Calculated properties

We ran r²SCAN on the F_O defect in melt-quenched amorphous InGaZnO<sub>4</sub> (quench rate: 3 K/ps) (n-type limit (E<sub>F</sub> at the CBM), chemical potentials set by ½F<sub>2</sub> and ½O<sub>2</sub>, original first shell of the O site: Zn at 1.99 Å, In at 2.03 and 2.05 Å) (remark: a learned potential made the glass; not checked against measurements; one site in one model) and found that its formation energy in charge state +1 is -1.33 eV. When BF2 adsorbed on Mo(321) is calculated with RPBE//rev-vdW-DF2 (remark: the same calculation in rev-vdW-DF2 missed its lab check), the formation energy referenced to gas-phase HF, BH<sub>3</sub> and H<sub>2</sub> is -2.77 eV. We ran optB88-vdW//rev-vdW-DF2 on the CCC(CH<sub>2</sub>)CO/Ru(10-15) adsorption system (remark: the same calculation in rev-vdW-DF2 missed its lab check) and found that its formation energy referenced to gas-phase CH<sub>4</sub>, H<sub>2</sub>O and H<sub>2</sub> is 5.04 eV. We ran optB88-vdW//rev-vdW-DF2 on Rh(211)-adsorbed Rh(CF<sub>3</sub>C(O)CC(CF<sub>3</sub>)O)(CO)<sub>2</sub> (remark: the same calculation in rev-vdW-DF2 missed its lab check) and found that its formation energy E<sub>f</sub> with respect to solid rhodium and gaseous CH<sub>4</sub>, H<sub>2</sub>O, HF and H<sub>2</sub> is 10.09 eV.